{"compound": "clean Ru(0001) surface", "system": "reaction [C7H5O]* + Ru(tmm)(CO)3 → [C7H5O]Ru(tmm)(CO)2* + CO (Ru(tmm)(CO)3 = tricarbonyl(trimethylenemethane)ruthenium) at a full inhibitor layer of benzaldehyde (bound by benzaldehyde → C7H5O* + ½ H2; 2.5 per nm²), 1.57 nm² surface unit cell", "method": "r²SCAN+rVV10", "remark": "an unconfirmed saddle", "reacting Ru···O separation at the transition state [Å]": 2.83, "reacting Ru···C separation at the transition state [Å]": 2.87}
{"compound": "amorphous oxide with a metal composition of In:Ga:Zn = 1:3:2", "system": "Ga atom (bonded to 5 O; 2.44 Å from the defect) at an O vacancy holding two H (charge +2; as one H on metal and a hydroxyl; the missing O was bonded to 1 Ga and 3 Zn; nearest metals Ga at 1.7 Å, Zn at 2.1 Å, Zn at 2.2 Å, Zn at 2.7 Å and Ga at 3.0 Å)", "method": "r²SCAN", "remark": "such values missed their lab check; a learned potential made the glass; includes a lasting rearrangement of the glass", "quadrupole interaction constant C_Q of the ⁷¹Ga nucleus [MHz]": 17.7, "η (EFG)": 0.50}
{"compound": "substitution of F⁻ for H2O in [SnF3(H2O)3]⁺ to form [SnF4(H2O)2] in aqueous solution", "method": "ωB97M-V/C-PCM//B3LYP-D4 with no outer waters", "remark": "the same calculation in ωB97M-V/SMD missed its lab check", "log10 of the stability constant at 25 °C": 28.2}
{"compound": "Ti(CH3NCH2)(N(CH3)2) adsorbed on Si/Ti-terminated C54-TiSi2(131) (axes a < b < c)", "method": "optB88-vdW//rev-vdW-DF2", "remark": "the same calculation in rev-vdW-DF2 missed its lab check", "E_form using solid Ti and CH4, NH3 and H2 gases as references [eV]": 0.08}
{"compound": "gas-phase dissociation ZnEtPh → ZnEt + Ph", "method": "ωB97M-V//ωB97X-D3(BJ)", "remark": "not checked against measurements", "dissociation energy at 0 K [eV]": 3.50}
{"compound": "In2O3 (amorphous)", "system": "In atom (bonded to 5 O; 2.62 Å from the defect) at interstitial H (charge -1; as a hydroxyl; nearest metals In at 2.5 Å, In at 2.5 Å, In at 2.6 Å, In at 2.8 Å and In at 2.8 Å)", "method": "HSE06 on r²SCAN geometries", "remark": "such values missed their lab check, which had only other elements; a learned potential made the glass; it may ionize in a larger cell; metals trap two of the electrons, and in HSE06 such forms are almost never as stable as charge +1; includes a lasting rearrangement of the glass", "C_Q (e²qQ/h) of ¹¹⁵In [MHz]": -234}
{"compound": "aqueous cleavage of the Ge-O bond of GeH2(GeH3)-OH (a cluster model of germanium) by H2O2 (keeping its O-O bond)", "system": "explicit solvation by 3 further H2O, 1 mol dm⁻³ etchant, by an associative mechanism", "method": "PBE0-D3(BJ)/SMD//B3LYP-D4", "remark": "this method missed its lab check", "maximum Gibbs energy rise from the reactants or any minimum to a later transition state at 25 °C [kJ/mol]": 91.9, "log10 of the reaction rate per bond in 1/s from the Eyring equation at 25 °C with 1 M etchant": -3.3}
{"compound": "amorphous Ga-Zn-O with Ga:Zn = 1:1", "system": "Zn atom (bonded to 4 O; 3.55 Å from the defect) at an O vacancy holding one H (charge +1; as H on metal; the missing O was bonded to 2 Ga and 2 Zn; nearest metals Ga at 1.8 Å, Zn at 2.0 Å, Ga at 2.5 Å, Zn at 2.7 Å and Zn at 2.9 Å)", "method": "LAK on r²SCAN geometries", "remark": "such values missed their lab check; a learned potential made the glass", "⁶⁷Zn quadrupolar coupling constant C_Q [MHz]": -18.7}
{"compound": "aqueous equilibrium [In(H2O)6]³⁺ + C10H12N2O8⁴⁻ ⇌ [In(C10H12N2O8)(H2O)2]⁻ + 4 H2O", "system": "ligand, in any protonation state: ethylenediaminetetraacetate", "method": "ωB97M-V/C-PCM//B3LYP-D4 with no outer waters", "remark": "the same calculation in ωB97M-V/SMD missed its lab check", "log10 of the stability constant at 25 °C": 87.0}
{"compound": "lone In atom on a free-standing 1H-MoS2 sheet, one layer thick, with Nb substituting for one Mo", "method": "RPBE on r²SCAN+rVV10 geometries", "remark": "not checked against measurements", "barrier to cross the sheet from its landing position [eV]": 8.41}
{"compound": "gaseous NbCl3", "system": "10 Pa in 100 Pa N2", "method": "unimolecular rate theory on PBE0-D3(BJ)", "remark": "the same calculation in ωB97M-V missed its lab check on main-group rates", "log10 of an upper bound on the total one-step unimolecular decomposition rate in s⁻¹ at 100 °C": -43.8, "log10 of an upper bound on the total one-step unimolecular decomposition rate in s⁻¹ at 200 °C": -31.8, "log10 of an upper bound on the total one-step unimolecular decomposition rate in s⁻¹ at 300 °C": -24.1, "log10 of an upper bound on the total one-step unimolecular decomposition rate in s⁻¹ at 400 °C": -18.8}
{"compound": "ruthenocene on clean Ti(0001)", "system": "coverage 0.84 × 10¹⁴ cm⁻², molecular state", "method": "r²SCAN+rVV10", "remark": "this method missed its lab check; partly dissociated, with a bond stretched by over 18%; may include a change of the slab's magnetic state; the slab's magnetism is unchecked; the slab's magnetism is probably much exaggerated; at best metastable, as a reacted form is lower in r2SCAN+rVV10", "E_ads (negative for stable adsorption) [eV]": -3.97}
{"compound": "SiH3* → SiH2* + H* on the Si-terminated TaSi2(10-12) surface", "method": "harmonic transition-state theory on r²SCAN+rVV10//rev-vdW-DF2", "remark": "the same calculation in rev-vdW-DF2 missed its lab check on barriers", "log₁₀ of the forward rate constant kf (s⁻¹) at 200 °C": 11.6, "log₁₀ of the forward rate constant kf (s⁻¹) at 300 °C": 11.9, "log₁₀ of the forward rate constant kf (s⁻¹) at 400 °C": 12.0, "log10 of the backward rate constant in site⁻¹ s⁻¹ at 300 °C and unit coverages": 8.3}
{"compound": "bilayer van der Waals heterostructure of SnSe2 on GaSe in the antiparallel AbbA CbA configuration", "system": "bottom-up stacking notation, uppercase anions, strained into a commensurate 1×1 cell", "method": "HSE06-D3(BJ) on r²SCAN+rVV10 geometries", "remark": "not checked against measurements", "electrostatic potential step Δφ across the slab (vacuum above minus below) [mV]": -29.3}
{"compound": "Bi-substituted Si (Fd-3m, dopant site fraction 3.12%, dopant density 1.5×10²¹ cm⁻³)", "system": "periodically repeated neutral dopants, lattice constants fixed at the undoped r2SCAN values, no SOC", "method": "HSE06 on r²SCAN geometries", "remark": "not checked against measurements", "electron Fermi energy referenced to the conduction band edge [eV]": 0.402}
{"compound": "aqueous equilibrium [Al(H2O)6]³⁺ + C10H12N2O8⁴⁻ ⇌ [Al(C10H12N2O8)]⁻ + 6 H2O", "system": "ligand, in any protonation state: ethylenediaminetetraacetate", "method": "ωB97M-V/SMD//B3LYP-D4 with no outer waters", "remark": "this method missed its lab check; the method's mean absolute error on like measurements is 8.1 log units", "log10 of the stability constant at 25 °C": 66.4, "standard Gibbs free energy change for the reaction at 25 °C [kJ/mol]": -378.9}